Computed values

PBEsol run on Li4RaSb2 (space group R-3m), +1% (0001) biaxial strain, out-of-plane dimension fixed finished: frequency of the lowest Γ-point optical mode (negative values denote imaginary frequencies) = 58.39 cm⁻¹
r2SCAN run on ordered Mg0.25Cd0.75Se0.25Te0.75 (space group Pmm2) finished: lattice parameter a = 4.550 Å, unit cell dimension b = 4.558 Å, length of lattice vector c = 12.73 Å, ρ = 5.180 g/cm^3, mean NN distance = 2.753 Å
WC run on zincblende GaN (space group F-43m) (remark: doubtful: it includes the strain energy of another functional's geometry) finished: energy difference ΔE with respect to the wurtzite phase = 5.58 meV per atom
GW (G0W0@r²SCAN) run on AlB2N3 (space group Imm2) finished: theoretical band gap Eg = 4.64 eV
PBEsol run on Ta2Mo3C2N3 (space group P3m1) finished: ΔHf = -0.67 eV atom⁻¹
HSE06 run on Y3HfZn4 (space group P4/mmm), in the Sc3HfZn4 lattice finished: density of states within about 0.2 eV of the Fermi energy = 0.615 states/eV per atom
r2SCAN run on MoAu5 (space group Cmmm) (remark: not the ground state) finished: net magnetization = 0.51 μB per atom
TPSS run on Mo2Cu (space group I4/mmm) finished: density of states within about 0.2 eV of the Fermi energy = 1.080 states/eV per atom, average Fermi velocity = 2.599 10⁵ m/s
r2SCAN run on Na3PSe4 (space group Pmn2_1) (remark: doubtful) finished: mh* (harmonic average over directions) = 2.258 m₀
r2SCAN run on Cu2HgBrCl2I (space group P1), +1.6% biaxial strain in the (001) plane (remark: without LO-TO splitting) finished: highest optical phonon frequency at Γ = 242 cm⁻¹
HSE06+D3(BJ) run on TiPtS2Se2 (space group P-3m1), at 1.5 GPa (remark: without LO-TO splitting) finished: highest optical phonon frequency at Γ = 365 cm⁻¹
r²SCAN+D3(BJ) run on SrLa2Hg3 (space group P4/mmm) finished: density of states within about 0.2 eV of the Fermi energy = 0.921 states/eV per atom
PBEsol run on Cr2FeAl (space group Pmmm), -1.2% (001) biaxial strain (remark: doubtful) finished: cell volume per atom = 11.3 Å^3/atom
optB88-vdW run on Fe2NiPb (space group F-43m) finished: density of states within about 0.2 eV of the Fermi energy = 0.682 states/eV per atom, average Fermi velocity = 3.696 10⁵ m/s, spin polarization around the Fermi energy = -34.42 %, highest spin moment of any atom = 2.737 Bohr magnetons
MS2 run on TiMoSi3C5 (space group P3m1) (remark: doubtful: it includes the strain energy of another functional's geometry) finished: ΔHf = 0.11 eV atom⁻¹
PBEsol run on ordered Zn0.5Cd0.5SnP1.5As0.5 (space group P1) finished: theoretical Eg (direct) = 0.339 eV